First-principles data

Crystal & Symmetry & System & Method & Remark & Result \\
\hline
AlN (aluminum nitride) & - & Tc$_\text{Al}$ center, charge +1, spin 1/2, about Cs symmetry, nucleus: N with 1 Tc at 1.90 Å and 3 Al at 1.92 to 1.95 Å, 1.9 Å from the atom with the most spin & DD-PBE0 on HSE06 geometries & - & isotropic ¹⁴N hyperfine coupling a -1.14 MHz; axial ¹⁴N hyperfine coupling b (A∥ = a + 2b) 4.02 MHz; quadrupole coupling eQVzz/h of ¹⁴N 0.70 MHz; net spin on the atom (in its Voronoi cell) 0.070 electrons \\
cubic boron nitride & - & N$_\text{B}$ center, charge -1, spin 1/2, about Cs symmetry, nucleus: N with 1 N at 1.43 Å and 3 B at 1.54 to 1.61 Å, 2.87 Å from the atom with the most spin, mean of 2 alike & PBEsol on HSE06 geometries & - & isotropic ¹⁴N hyperfine coupling a 3.81 MHz; axial ¹⁴N hyperfine coupling b (A∥ = a + 2b) 2.80 MHz; quadrupole coupling eQVzz/h of ¹⁴N 3.62 MHz; net spin on the atom (in its Voronoi cell) 0.041 electrons \\
HfO$_2$ (hafnia) & No. 29 & N$_\text{O}$–Sc$_\text{Hf}$ center, charge +1, spin 1/2, on the O site with 3 Hf at a mean 2.10 Å, about C1 symmetry, nucleus: N with 1 O at 1.39 Å, 1 Sc at 2.08 Å and 1 Hf at 2.19 Å, part of the defect and with the most spin & PBEsol on HSE06 geometries & the electron may be partly the host's own & isotropic ¹⁴N hyperfine coupling a 18.9 MHz; axial ¹⁴N hyperfine coupling b (A∥ = a + 2b) 35.7 MHz; quadrupole coupling eQVzz/h of ¹⁴N -6.82 MHz; net spin on the atom (in its Voronoi cell) 0.706 electrons \\
Si$_2$N$_2$O (disilicon dinitride oxide) & No. 36 & Sc$_\text{Si}$ center, charge +1, spin 1, about C1 symmetry, nucleus: N with 2 Si at 1.73 Å and 1 Sc at 2.08 Å, 3.0 Å from the atom with the most spin & HSE06 & - & isotropic ¹⁴N hyperfine coupling a 10.8 MHz; axial ¹⁴N hyperfine coupling b (A∥ = a + 2b) 17.5 MHz; quadrupole coupling eQVzz/h of ¹⁴N 5.36 MHz; field-gradient asymmetry η 0.54; net spin on the atom (in its Voronoi cell) 0.757 electrons; net s spin on the atom (in its PAW sphere) 0.017 electrons \\
ordered Hf$_{0.5}$Zr$_{0.5}$O$_2$ & No. 7 & N$_\text{O}$–Ta$_\text{Hf}$ center, polar orthorhombic phase, Hf and Zr in alternate (001) planes, charge +1, spin 1/2, on the O site with 2 Hf and 1 Zr at a mean 2.11 Å, about C1 symmetry, nucleus: N with 1 Ta at 2.00 Å, 1 Hf at 2.25 Å and 1 Zr at 2.28 Å, part of the defect and with the most spin & HSE06 & this charge is never the stable one & isotropic ¹⁴N hyperfine coupling a 21.1 MHz; axial ¹⁴N hyperfine coupling b (A∥ = a + 2b) 36.9 MHz; quadrupole coupling eQVzz/h of ¹⁴N 5.58 MHz; field-gradient asymmetry η 0.08; net spin on the atom (in its Voronoi cell) 0.830 electrons; net s spin on the atom (in its PAW sphere) 0.018 electrons \\
wurtzite GaN & P63mc & Sn on Ga's site next to interstitial H, charge +1, spin 1/2, about Cs symmetry, nucleus: N with 1 H at 1.03 Å and 3 Ga at 1.97 Å, 2.54 Å from the atom with the most spin & HSE06 & this charge is never the stable one & isotropic ¹⁴N hyperfine coupling a 110 MHz; axial ¹⁴N hyperfine coupling b (A∥ = a + 2b) 1.62 MHz; quadrupole coupling eQVzz/h of ¹⁴N 1.62 MHz; field-gradient asymmetry η 0.07; net spin on the atom (in its Voronoi cell) 0.098 electrons; net s spin on the atom (in its PAW sphere) 0.034 electrons \\
beta-silicon nitride & - & Rh$_\text{Si}$ center, charge -2, spin 3/2, about Cs symmetry, nucleus: N with 2 Si at 1.64 to 1.65 Å and 1 Rh at 2.00 Å, 2.0 Å from the atom with the most spin & PBEsol on HSE06 geometries & - & isotropic ¹⁴N hyperfine coupling a 6.13 MHz; axial ¹⁴N hyperfine coupling b (A∥ = a + 2b) -1.54 MHz; quadrupole coupling eQVzz/h of ¹⁴N -1.09 MHz; net spin on the atom (in its Voronoi cell) 0.220 electrons \\
ZnO (zinc oxide) & - & Ag$_\text{Zn}$–N$_\text{O}$ center, charge +3, spin 1/2, about Cs symmetry, nucleus: N with 1 O at 1.23 Å and 1 Ag at 2.04 Å, part of the defect and with the most spin & DD-PBE0 on HSE06 geometries & - & isotropic ¹⁴N hyperfine coupling a 17.6 MHz; axial ¹⁴N hyperfine coupling b (A∥ = a + 2b) 36.1 MHz; quadrupole coupling eQVzz/h of ¹⁴N 4.05 MHz; net spin on the atom (in its Voronoi cell) 0.800 electrons \\